SrCaSb4O8 (Cm) by r2SCAN+D3(BJ) -> mean distance between the antimony site and the 4 closest atoms 2.074 Å
Bi1 O3 Sc1 (#12) by HSE -> theoretical smallest valence-to-conduction band gap at the same k-point 4.086 eV, reciprocal of the direction-averaged inverse hole effective mass 1.644 m_e